Simulation summary

According to rMS-RPBEl, PbGeTe4 (I422) (remark: doubtful: the cell and its end members may not have kept one structure) has a formation energy referenced to the I4/mcm phases of PbTe$_{2}$ and GeTe$_{2}$ of 38.80 meV/atom.